Calculated properties

clean (010) face of orthorhombic NiSi (Pnma, shortest axis b), Cl atom (bonded to B) of intact adsorbed BCl3, surface concentration Γ = 0.89 nm⁻² by r²SCAN+rVV10 (remark: the thin slab distorts; the surface is metastable, as it has a lower form; at best metastable, as a reacted form is lower) → bond length Cl-B 1.79 Å, height above the adsorbate-free surface's top heavy atom 3.5 Å
CoAl in Pm-3m, free-standing 1 nm thick (110) film, 5 atomic layers by RPBE on rescaled PBEsol geometries (remark: this method missed its lab check on elements' work functions) → work function 4.72 eV
W substituting for one Al atom at a depth of 5.4 Å in Al-terminated Al3Ti(110) by r²SCAN+rVV10 on rescaled rev-vdW-DF2 geometries (remark: the same calculation in rev-vdW-DF2 missed its lab check on pure metals) → substitution energy (W taken from solid W, Al returned to solid Al) 1.60 eV
wurtzite AlN with Mg on 6.25% of the cation sites and compensating vacancies on 2.08% of the N sites, stress-free, one quasi-random Al45Mg3N47 cell, single domain by HSE06 (remark: not checked against measurements) → elastic constant C11 370 GPa, elastic constant C12 134 GPa, elastic constant C13 107 GPa, elastic constant C33 336 GPa, elastic constant C44 111 GPa
amorphous In-Ga-Zn oxide (In:Ga:Zn = 1:3:2), O atom (bonded to 2 In and 1 Ga; to 3 In and 1 Ga without the defect; 2.39 Å from the defect) at an O vacancy (charge +2; the missing O was bonded to 2 In and 1 Zn; nearest metals In at 2.2 Å, In at 2.5 Å, Zn at 2.7 Å, Ga at 3.4 Å and Ga at 3.5 Å) by LAK on r²SCAN geometries (remark: such values missed their lab check; a learned potential made the glass; includes a lasting rearrangement of the glass; the sign means little, as η is near 1) → quadrupole coupling C_Q of ¹⁷O 3.82 MHz
the reaction POF3* → PF3* + O* on Ir(111) precovered with 2.9 PF3 per nm², 1.03 nm² cell by r²SCAN+rVV10//rev-vdW-DF2 (remark: the same calculation in rev-vdW-DF2 missed its lab check on clean surfaces' barriers; any barrier to entering the layer is left out) → energy of the transition state relative to the gas-phase reactant -0.65 eV
the gas-phase reaction SbH2(iPr) → SbH2 + iPr by r²SCAN-D4//PBE0-D3(BJ) → bond dissociation enthalpy at 298 K 186.8 kJ/mol
gaseous CuCl(C2Me2), name: (2-butyne)chlorocopper by binary-encounter-Bethe (BEB) theory on Hartree-Fock orbitals with an ωB97M-V threshold (remark: not checked against measurements; its ionization threshold is unsure; Hartree-Fock's electronic state may differ from DFT's) → total electron-impact ionization cross section at 70 eV 14.8 Å², total electron-impact ionization cross section at 100 eV 14.8 Å², total electron-impact ionization cross section at 200 eV 12.4 Å², total electron-impact ionization cross section at 500 eV 7.80 Å², total electron-impact ionization cross section at 1000 eV 4.89 Å²
reaction [Ru(H2O)6]²⁺ + SO4²⁻ ⇌ [Ru(SO4)(H2O)5] + H2O in aqueous solution, ligand, in any protonation state: sulfate by PBE0-D3(BJ)/SMD//B3LYP-D4 with 12 explicit outer waters (remark: the same calculation in ωB97M-V/SMD missed its lab check; the method's mean absolute error on like measurements is 2.2 log units; a structure keeps a stray imaginary mode) → log10 of the binding constant at 25 °C 5.5
reaction Ru(tmm)(CO)3(g) + 2 SiH3Cl(g) → RuSi(s) + SiCl2(g) + 2 C2H4(g) + 3 CO(g) + 2 H2(g), tmm: trimethylenemethane by optB88-vdW//rev-vdW-DF2 (remark: this method missed its lab check, putting depositions too far uphill) → electronic reaction energy 2.76 eV, reaction free energy with each gas at 1 bar (200 °C) -0.84 eV, reaction free energy with each gas at 1 bar (300 °C) -1.55 eV, reaction free energy with each gas at 1 bar (400 °C) -2.24 eV
a free-standing (110) film of 12 cation layers cut from tetragonal (P42/nmc) Hf0.5Zr0.5O2, indexed on a 3.6 × 3.6 × 5.2 Å cell, Hf and Zr in alternate planes, bare by r²SCAN+rVV10 (remark: the same calculation in HSE06 missed its lab check; it may have no barrier to the lower form; only metastable; the k-mesh can miss a band edge) → ionisation energy (from the bulk band edge, face with the higher vacuum level) 8.16 eV, ionisation energy (from the bulk band edge, face with the lower vacuum level) 7.96 eV
gaseous SnOBr2, name: dibromooxotin by binary-encounter-Bethe (BEB) theory on Hartree-Fock orbitals with an ωB97M-V threshold (remark: not checked against measurements) → total electron-impact ionization cross section at 10 eV 0.00935 Å², total electron-impact ionization cross section at 12 eV 0.226 Å², total electron-impact ionization cross section at 15 eV 1.83 Å², total electron-impact ionization cross section at 20 eV 4.92 Å², total electron-impact ionization cross section at 30 eV 8.76 Å², total electron-impact ionization cross section at 50 eV 11.7 Å²
EtNH2 adsorbed on Ru(0001), with a quarter layer of O in hcp hollows (2×2), molecular adsorption, coverage 0.99 nm⁻² by vdW-DF2 → shortest bond from adsorbate N to surface Ru 2.31 Å
the aqueous cleavage of the Si-H bond of Si(OH)F2-H by HF2⁻, 3 further explicit waters, etchant at 1 mol/L, associative path by PBE0-D3(BJ)/SMD//B3LYP-D4 (remark: this method missed its lab check) → Gibbs energy of the reactant complex relative to the separated reactants (25 °C) 10.3 kJ/mol, Gibbs energy of the first intermediate relative to the separated reactants (adduct, 25 °C) -5.5 kJ/mol, Gibbs energy of the second transition state relative to the separated reactants (Si-F forms and H transfer, 25 °C) 35.5 kJ/mol, Gibbs energy of the second intermediate relative to the separated reactants (adduct, 25 °C) 32.9 kJ/mol, Gibbs energy of the third transition state relative to the separated reactants (Si-H breaks and H transfer, 25 °C) 40.3 kJ/mol, Gibbs energy of the product complex relative to the separated reactants (25 °C) -95.9 kJ/mol
bare TiN(100), reaction iPrOH → C3H7O* + H* (by C-H scission, on the surface's metal atoms; iPrOH = isopropanol), 1.16 nm² cell, gas at 10 Pa by transition-state theory on rev-vdW-DF2//r²SCAN+rVV10 (remark: this method missed its lab check on sticking probabilities; with estimated vibrations) → log10 of the reverse rate constant in s⁻¹ (250 °C) 3.5, log10 of the reaction probability per collision (250 °C) -13.3
amorphous SiO2 film surface with an areal OH density of 4.1/nm², trimethylgallium adsorbed, A = 1.45 nm², P = 10 Pa by transition-state theory on ωB97M-V//r²SCAN+rVV10 (remark: not checked against measurements; one patch of a glass that a learned potential made; the slab has a lower form) → log10 of the equilibrium fractional coverage by the intact molecule, ignoring reactions (250 °C) -7.0
the gas-phase reaction HfCpCl3 + SiH3OSiOSiH3 → Hf(SiCl(OSiH3)2)CpCl2, second reactant: a molecular model of a twofold Si, which is a silylene; surface modeled: silica by ωB97M-V//ωB97X-D3(BJ) (remark: not checked against measurements; another of the model's groups binds in the highest saddle, which may lie too low) → transition-state enthalpy at 298 K (relative to the separated reactants, singlet path, step 2 of 2) -48.1 kJ/mol
Si(001)-2×1 surface with a single subsurface Sb atom beneath the reactive site, otherwise clean, reaction Cl* + H* → HCl(g) (recombinative desorption) at neighbouring atoms of two dimers in one row (Si-Cl and Si-H), in-plane supercell area 2.36 nm² by r²SCAN+rVV10 (remark: not checked against measurements) → reaction energy (to the separated products) 2.92 eV, reaction energy (to the adsorbed products, before desorption) 2.51 eV, desorption energy of the gaseous product 0.41 eV
gas-phase silylation reaction HfCl4 + SiH4 → Hf(SiH3)Cl3 + HCl by r²SCAN-D4//ωB97X-D3(BJ) (remark: not checked against measurements) → reaction enthalpy at 298 K 203.3 kJ/mol
the reaction CHC(C)CHCHC* → CHCHC* + CHCC* on Si-terminated NiSi2(111) by rev-vdW-DF2 (remark: the surface itself rearranges) → C-C distance in the transition state (breaking bond) 2.16 Å, magnitude of the transition state's imaginary frequency (rigid slab) 361 cm-1, net Bader charge on the adsorbate in the transition state -3.75 e, zero-point correction to the forward barrier -0.08 eV
the gas-phase dissociative ionization e⁻ + LuH2 → LuH + H⁺ + 2 e⁻ by B2GP-PLYP-D3(BJ)//ωB97X-D3(BJ) (remark: not checked against measurements) → thermochemical threshold energy at 0 K 15.73 eV
the 180° domain wall on (10-10) in wurtzite InN, the zigzag inversion boundary IDB*, at +4% biaxial strain across the polar axis by r2SCAN (remark: not checked against measurements; one structure has almost no gap) → wall energy 160.8 mJ/m², barrier for the whole wall to move one step 216.5 mJ/m²
amorphous mixed oxide of indium, gallium and zinc in the atomic proportions 1:1:4, Zn atom (neighbours O at 1.93, 1.96 and 1.97 Å; H at 1.80 Å; nearest metal Zn at 2.88 Å; 1.8 Å from the defect) at an O vacancy holding two H (charge +1; as two H on metals; the missing O was bonded to 1 In and 3 Zn; nearest metals Zn at 1.8 Å, Zn at 1.9 Å, Zn at 2.1 Å, In at 2.6 Å and Ga at 3.2 Å) by LAK on r²SCAN geometries (remark: a learned potential made the glass; this form is never the stable one in HSE06) → net s spin on the atom (in its PAW sphere) 0.004 electrons, net p spin on the atom (in its PAW sphere) 0.015 electrons, net d spin on the atom (in its PAW sphere) 0.017 electrons
glassy InGaZnO4, Ga atom (bonded to 4 O; 3.52 Å from the defect) at an O vacancy holding two H (charge 0; as one H on metal and a hydroxyl; the missing O was bonded to 3 In; nearest metals In at 2.0 Å, In at 2.1 Å, In at 2.3 Å, Zn at 3.0 Å and Zn at 3.2 Å) by HSE06 on r²SCAN geometries (remark: such values missed their lab check; a learned potential made the glass; it may ionize in a larger cell; includes a lasting rearrangement of the glass) → quadrupole coupling C_Q of ⁷¹Ga 27.2 MHz
Mg-substituted wurtzite ZnO (50% cation-site substitution), (0001) film, +2% biaxial strain, one Zn24Mg24O48 SQS by r2SCAN (remark: not checked against measurements) → longitudinal sound speed along c at open circuit 6.54 km/s
rutile cell of 8 TiO2 formula units in which hafnium replaces 5 of the titanium atoms, one quasi-random cell, stress-free, space group Imm2, the ideal rutile cell's axes a ≤ b, single domain at 0 K and fixed strain by LDA (remark: the same calculation in r2SCAN+rVV10 missed its lab check; the cell is polar, so this may be a frozen ferroelectric's response; undoped rutile TiO2 comes out much too soft) → permittivity between fields of ±1 MV/cm (along c) 48.9, polarization induced by 1 MV/cm (along c) 4.24 μC/cm², energy density stored at 1 MV/cm (along c) 2.12 J/cm³
clean tungsten (110) surface, reaction Mo(MeCp)(CO)2(NO) → O* + C8H7MoNO2* (Mo(MeCp)(CO)2(NO) = dicarbonyl(methylcyclopentadienyl)(nitrosyl)molybdenum) at a full inhibitor layer of acetylacetone (enol) (bound by Hacac → C5H7O2* + ½ H2; 2.7 per nm²), A = 1.48 nm², P = 10 Pa by transition-state theory on r²SCAN+rVV10 (remark: not checked against measurements; from a constrained structure, not a true saddle; the top may be a constrained point on the way into the layer; with estimated vibrations) → Arrhenius activation energy of the reaction from the adsorbed state (250 °C) 0.77 eV, log10 of the prefactor of the reaction from the adsorbed state in s⁻¹ (250 °C) 9.3, log10 of the rate constant of the reaction from the adsorbed state in s⁻¹ (250 °C) 1.8, log10 of the reaction probability per collision (250 °C) -11.1
electron-induced dipolar dissociation (DD) of an isolated Al(OH2) molecule into [H2O]⁺ and Al⁻ by r²SCAN-D4//ωB97X-D3(BJ) (remark: not checked against measurements; a structure keeps a stray imaginary mode; the neutral has a lower form) → thermochemical threshold energy at 0 K 12.13 eV
Ti on Hf's site in a stack of monoclinic HfO2(010) between TiN(001) electrodes with 7.5 more O per nm², 2.9 Å from the electrode's outer plane at interface 1, at a site bonded to 7 O, 9.4×10¹³ per cm² by r2SCAN (remark: one site in one model) → number of Bader electrons that the electrode gains from the defect -0.01, length of the Ti atom's shortest bond, to O 1.92 Å, Bader charge of the Ti atom 2.32 e
isolated neutral Mn–Se atom pair, zero of energy at infinitely separated atoms, lowest electronic state obtained by scalar-relativistic CCSD(T) (remark: not checked against measurements; less sure, as one determinant describes the pair poorly) → interaction energy (1.1 Å apart) 68.07 eV
Si(001)-2×1 surface without adsorbates, band of the symmetric Ge-H stretch of GeH3 bonded to Si (one mode per cell) at the reacting site after the step GeH4(g) → GeH3* + H* (at the two atoms of one dimer (bare Si and bare Si)), 2.4 nm² per periodic cell by rev-vdW-DF2 (remark: the product may have lower forms) → mean length of the stretching bonds 1.543 Å
pseudomorphic Ru/Au(110) by RPBE (remark: the same calculation in r2SCAN+rVV10 missed its lab check on wetting; two layers have merged into one denser, buckled layer) → energy per atom to add monolayer 3 from the unstrained bulk metal 0.13 eV